DFT results

compound, system, theory, remark, net charge on N from ground-state IAO population analysis [e]
Si3N4 on the polar faces of Al0.25Ga0.75N, N atom (bonded to 3 Si at 1.71 to 1.84 Å; 5.7 Å into the amorphous Si3N4 from the interface at the metal face (0001) of Al0.25Ga0.75N) in a stack, hybrid DFT (HSE06), one small model of the interface, -1.08
Si3N4/Si(111), N atom (bonded to 1 H at 1.02 Å and 2 Si at 1.70 to 1.73 Å; 0.9 Å into the amorphous Si3N4 from the interface) in a stack, hybrid DFT (HSE06), one small model of the interface, -1.03
SiO2 on polar-face Al0.25Ga0.75N, N atom (bonded to 2 Al at 1.90 to 1.92 Å and 2 Ga at 1.98 to 2.00 Å; 3.2 Å into the Al0.25Ga0.75N from the interface at the N face (000-1) of Al0.25Ga0.75N) in a stack, hybrid DFT (HSE06), one small model of the interface, -0.95
SiO2 on the Si3N4 substrate, N atom (bonded to 1 H at 1.01 Å and 2 Si at 1.70 to 1.74 Å; 5.1 Å from the defect's centre; 2.9 Å into the amorphous Si3N4 from the interface) at an N vacancy (charge -3; 5.8 Å into the amorphous Si3N4 from the interface) in a stack, hybrid DFT (HSE06), one small model of the interface; atoms move off their sites, -1.03
Si4O5N2 on Si(001), N atom (bonded to 1 H at 1.03 Å and 3 Si at 1.80 to 1.83 Å; bonded to the added H; 1.9 Å into the amorphous Si4O5N2 from the interface) at interstitial H (charge +1; 1.7 Å into the amorphous Si4O5N2 from the interface) in a stack, hybrid DFT (HSE06), one small model of the interface, -0.96